First-principles data

Task: estimate the rVV10 result for rhombohedral ordered Ta0.25Nb0.75Se2 (R3m, no. 160) (remark: doubtful: the cell and its end members may not have kept one structure).
Answer: mixing energy relative to TaSe2 and NbSe2 in the R3m structure -2.498 meV per atom